rhombohedral cadmium aluminum indium oxide Cd2AlIn3O8 (R-3m) by DFT (PBE) -> energy relative to the composition-weighted average of CdIn2O4 and CdAl2O4 in their Fd-3m forms 28.68 meV atom⁻¹